Calculated properties

## Mg3HfNi4 (P4/mmm), (110) surface, 10.9 Å film
DFT-HSE06 results
average DOS within approximately ±0.2 eV of the Fermi level: 0.438 states/eV per atom

## Sr-Ni compound Sr$_{2}$Ni$_{3}$ (P$\bar{3}$m1)
TM results
average DOS within approximately ±0.2 eV of the Fermi level: 0.871 states/eV per atom

## Au-Ag compound Au$_{8}$Ag (I4/mmm), (110) face, 6.1 Å thick
DFT-r2SCAN results
remark: doubtful
average DOS within approximately ±0.2 eV of the Fermi level: 0.318 states/eV per atom

## niobium manganese sulfide NbMn$_{2}$S$_{6}$ (C2/m)
rVV10 results
average DOS within approximately ±0.2 eV of the Fermi level: 0.416 states/eV per atom
degree of spin polarisation around E$_{F}$: -75.74 %
arithmetic mean of the Voigt and Reuss shear moduli: 26.23 GPa
E$_{Hill}$: 65.26 GPa
maximum spin magnetic moment on a single atom: 2.562 μB
ν$_{VRH}$: 0.244

## Pd-Al compound Pd$_{2}$Al (Pnma), (001) face, 11.7 Å thick
HSE03 results
average DOS within approximately ±0.2 eV of the Fermi level: 0.352 states/eV per atom

## Y-Rh-Ag compound Y$_{3}$Rh$_{2}$Ag (P4/mmm)
DFT-HSE06 results
average DOS within approximately ±0.2 eV of the Fermi level: 0.435 states/eV per atom

## Zr-Ti-Cu compound ZrTiCu, (110)-cut slab, ≈9 Å thick, Cu → Ag substitution at the outermost Cu sites
DFT-HSE06 results
average DOS within approximately ±0.2 eV of the Fermi level: 0.510 states/eV per atom
degree of spin polarisation around E$_{F}$: 19.36 %
maximum spin magnetic moment on a single atom: 1.218 μB

## Sc-Ag-Ga compound ScAgGa (P6$_{3}$/mmc), (11$\bar{2}$0) face, 6.7 Å thick
DFT-r2SCAN results
average DOS within approximately ±0.2 eV of the Fermi level: 0.861 states/eV per atom

## Pt2PdSi4 (R-3m), (10-11) surface, 9.9 Å film
GAM results
average DOS within approximately ±0.2 eV of the Fermi level: 0.444 states/eV per atom

## Ta2C (P-31m), (10-10) surface, 7.8 Å film
DFT-PBEsol results
average DOS within approximately ±0.2 eV of the Fermi level: 0.589 states/eV per atom

## MnCoPtGa, (110) film, about 8 Å thick, with Ir for the outermost Co
DFT (LDA) results
average DOS within approximately ±0.2 eV of the Fermi level: 0.555 states/eV per atom
degree of spin polarisation around E$_{F}$: 15.16 %
maximum spin magnetic moment on a single atom: 3.802 μB

## Pt-Ag compound PtAg$_{5}$ (P4/mmm)
DFT-PBEsol results
average DOS within approximately ±0.2 eV of the Fermi level: 0.339 states/eV per atom

## Au-Ag-Zn compound AuAg$_{6}$Zn$_{2}$, (110)-cut slab, thickness t ≈ 11 Å (ordered-cell indices)
DFT-HSE06 results
average DOS within approximately ±0.2 eV of the Fermi level: 0.191 states/eV per atom

## Hf-Rh-Cu compound Hf$_{4}$RhCu (P4/mmm), (110) face, 9.0 Å thick
WC results
average DOS within approximately ±0.2 eV of the Fermi level: 0.790 states/eV per atom

## BaAuAl2Ge (I4mm), (100) surface, 11.1 Å film
DFT-PBEsol results
average DOS within approximately ±0.2 eV of the Fermi level: 0.422 states/eV per atom

## Ta-W compound Ta$_{5}$W$_{3}$ (P4/mmm), (110) face, 4.6 Å thick
r2SCAN+SOC results
remark: doubtful
average DOS within approximately ±0.2 eV of the Fermi level: 0.885 states/eV per atom

## Rh-Ni-In compound Rh$_{5}$NiIn$_{6}$ (P2/m), (001) face, 13.7 Å thick
DFT-HSE06 results
average DOS within approximately ±0.2 eV of the Fermi level: 0.301 states/eV per atom

## tantalum tungsten oxide TaWO$_{4}$, (100)-cut slab, thickness ≈ 8 Å, indexed as {001} in the underlying tetragonal cell
DFT-PBEsol results
average DOS within approximately ±0.2 eV of the Fermi level: 0.375 states/eV per atom

## Mn-Fe-Pd-Ni compound MnFePdNi (P3m1), (11$\bar{2}$0) face, 6.4 Å thick
DFT-r2SCAN results
average DOS within approximately ±0.2 eV of the Fermi level: 0.761 states/eV per atom
degree of spin polarisation around E$_{F}$: -57.66 %
maximum spin magnetic moment on a single atom: 4.096 μB

## W-Rh compound WRh$_{2}$ (I4$_{1}$/amd), (101) face, 7.6 Å thick
rev-vdW-DF2 results
average DOS within approximately ±0.2 eV of the Fermi level: 0.899 states/eV per atom

## Ti-Ni-Al compound TiNiAl$_{2}$ (P4/mmm), (110) face, 6.0 Å thick
MS1 results
average DOS within approximately ±0.2 eV of the Fermi level: 0.904 states/eV per atom

## tantalum tin sulfide TaSn$_{3}$S$_{8}$ (C2/m), 2D sheet, 2-layer-thick film
rVV10 results
average DOS within approximately ±0.2 eV of the Fermi level: 0.170 states/eV per atom

## (10$\bar{1}$0)-oriented HP-LaPdSn surface, 19.7 Å thick
WC results
average DOS within approximately ±0.2 eV of the Fermi level: 0.463 states/eV per atom

## BaZn (Pm-3m), (110) surface, 22.6 Å film
vdW-DF-cx results
average DOS within approximately ±0.2 eV of the Fermi level: 0.753 states/eV per atom